Calculated properties

VAg in P4/nmm, #129, on the lattice of TiAg by LDA (remark: doubtful: the cell isn't fully relaxed) -> density of states within about 0.2 eV of the Fermi energy 1.316 states/eV per atom, mean Fermi velocity ⟨v_F⟩ 2.478 10⁵ m/s, spin polarization near E_F 21.42 %, largest local spin magnetic moment μ_spin 0.660 μ_B
LiSrZnF6 in P312, #149, +0.75% biaxial strain in the (0001) plane by GGA-PBEsol -> density of states within about 0.2 eV of the Fermi energy 1.054 states/eV per atom, total energy per atom referenced to zero strain 0.391 meV atom⁻¹, mean in-plane stress σ_∥ (positive = tensile) 0.574 GPa
CsZn2 in Imma by HSEsol+SOC -> density of states within about 0.2 eV of the Fermi energy 0.497 states/eV per atom
SrMgIn4Pd2 in Immm by r²SCAN -> density of states within about 0.2 eV of the Fermi energy 0.376 states/eV per atom
Nb2C in P-31m, #162, on the lattice of W2C by r²SCAN -> density of states within about 0.2 eV of the Fermi energy 0.413 states/eV per atom
Ti3STe5 in P3m1, #156 by SCAN+rVV10 -> density of states within about 0.2 eV of the Fermi energy 0.423 states/eV per atom
PdAg in Fd-3m, #227 by TM (remark: doubtful) -> density of states within about 0.2 eV of the Fermi energy 0.513 states/eV per atom
Ru2CoCu in R-3m, #166 by LDA -> density of states within about 0.2 eV of the Fermi energy 1.192 states/eV per atom, mean Fermi velocity ⟨v_F⟩ 3.464 10⁵ m/s, largest local spin magnetic moment μ_spin 0.000 μ_B